Simulation summary

At the HSE06 level, C$_{14}$H$_{16}$N$_2$OPd (P$\bar{1}$) shows a calculated smallest valence-to-conduction band separation at the same k-point of 2.94 eV and a calculated band gap with SOC of 2.88 eV. According to HSE06, Ca$_4$H$_{14}$Mg$_3$ (P$\bar{6}$2m) has a calculated smallest valence-to-conduction band separation at the same k-point of 4.29 eV and a calculated band gap with SOC of 4.21 eV. According to HSE06, C$_{13}$H$_{13}$F$_3$N$_2$O$_2$ (P$\bar{1}$) has a calculated smallest valence-to-conduction band separation at the same k-point of 4.12 eV and a calculated band gap with SOC of 4.09 eV. According to HSE06, Br$_3$V (C2/c) has a calculated smallest valence-to-conduction band separation at the same k-point of 2.61 eV.